r2SCAN+rVV10 predicts that the reaction Y(MeCp)3 → C18H20Y* + H* (by C-H scission; Y(MeCp)3 = tris(methylcyclopentadienyl)yttrium) on bare W(110) (1.13 nm² cell) (remark: crowded by its periodic images) has a net Bader charge of the reacting W atom at the TS of 0.28 e, a net Bader charge of the reacting C atom at the TS of -0.46 e and a net Bader charge of the reacting H atom at the TS of -0.17 e.